compound  system  method  remark  log10(net TOF / s⁻¹) at 150 °C, without competing reactions  log10(net TOF / s⁻¹) at 250 °C, without competing reactions  log10(net TOF / s⁻¹) at 350 °C, without competing reactions  log10(net TOF / s⁻¹) at 450 °C, without competing reactions
amorphous HfO2 surface with an OH density of 6.7 nm⁻²  reaction C3H7O* + H2O → iPrOH + OH* at a full inhibitor layer of isopropanol (bound by iPrOH + OH* → C3H7O* + H2O; 5.0 per nm²), in-plane cell area 1.19 nm², pressure of the gas 10 Pa  transition-state theory on rev-vdW-DF2//r²SCAN+rVV10  r2SCAN+rVV10 missed its lab check on layers' densities and losses; an unconfirmed saddle; one patch of a glass that a learned potential made; other bonds change too; the loss may only thin the layer; the product isn't quite the equation's; the top comes before the co-reactant splits; with estimated vibrations  0.4  0.9  1.3  1.6